Crystal  Symmetry  Functional  Remark  Mean electron effective mass [electron masses]
Au₂P₂SeS₃  P1, No. 1  r2SCAN+D3(BJ)  doubtful  0.37
LiHfRhGe  F4̄3m, No. 216  DFT-PBEsol  -  0.56
Li₄SrAs₂  R3̄m, No. 166  DFT-r2SCAN  -  0.41
Tl₂Ga₂Se₃Te  R3m, No. 160  HSE06+D3(BJ)  -  0.08
Cs₃TaSeTe₃  R3m, No. 160  DFT-r2SCAN  -  1.00
AuVO₃  Cm, No. 8  AK13  doubtful  1.49
SrCaZr₂O₆  Imm2, No. 44  DFT-r2SCAN  -  0.74
NiC2N2Se2  C2/m  r2SCAN+rVV10  doubtful  1.14
Cd₅S₃Te₂  C2, No. 5  DFT-PBEsol  -  0.08
GaSbO₃  R3m, No. 160  DFT-r2SCAN  -  0.36
BaSb₂As₂O₁₁  R3̄m, No. 166  DFT-PBEsol  -  0.34
Cs₃AuI₂  I4/mmm, No. 139  DFT-r2SCAN  -  0.58
Cd₄ZnS₃Te₂  R3m, No. 160  HISS+SOC  -  0.15
MgBeZn2Te4  R3m  DFT-PBEsol  -  0.12
LiCa₂SbO  P4/mmm, No. 123  DFT-PBEsol  doubtful: the gap is so narrow that the bands may be inverted  0.08
ScIn3O6  R3  DFT-r2SCAN  -  0.29
K₂Li₂TiS₄  C222, No. 21  r2SCAN+D3(BJ)+SOC  doubtful  1.90
Ga2SiTe  I-42d  DFT (LDA)  doubtful  0.15
Pb₄HgSSe₄  R3m, No. 160  r2SCAN+SOC  -  0.58
InB3N4  Pm  DFT-r2SCAN  -  0.28
K₂CdBr₄  C2/m, No. 12  DFT-PBEsol  -  0.32
Ba₃SrPb₂S₈  C2, No. 5  HISS  doubtful  0.79
Ra₂MgCaSe₄  P2/m, No. 10  DFT-PBEsol  doubtful  0.41
CuAlSiSe₄  I4̄, No. 82  DFT-PBEsol  -  0.23
Sr₂Zn₂Sb₂O  P6₃/mmc, No. 194  r2SCAN+D3(BJ)-ATM  -  0.26
Lu2GaAl2N5  I-4m2  DFT-r2SCAN  -  0.28
Sr6SiGeO2  Imm2  DFT-r2SCAN  -  0.14
Rb₂AsCl₅  I4mm, No. 107  MGGAC  doubtful  1.64
In₂SnSi₃O₁₁  P1, No. 1  rVV10  -  0.46
Be3CdS3Se  R3m  DFT-PBEsol  -  0.39
BaWS₄  I4₁/a, No. 88  DFT (LDA)  -  2.00
NaGaSi  P63/mmc  DFT-r2SCAN  -  0.41